Simulation summary

* amorphous InGaZnO_x (In/Ga/Zn molar ratio 5/1/3), O atom (bonded to 2 In and 2 Zn; 3.11 Å from the defect) at an O vacancy holding two H (charge 0; as two H on metals; the missing O was bonded to 3 In and 1 Zn; nearest metals In at 2.0 Å, In at 2.5 Å, Zn at 2.5 Å, In at 2.7 Å and In at 2.8 Å): r2SCAN (remark: such values missed their lab check; a learned potential made the glass; includes a lasting rearrangement of the glass) oxygen-17 quadrupolar coupling C_Q 2.74 MHz, quadrupolar asymmetry 0.09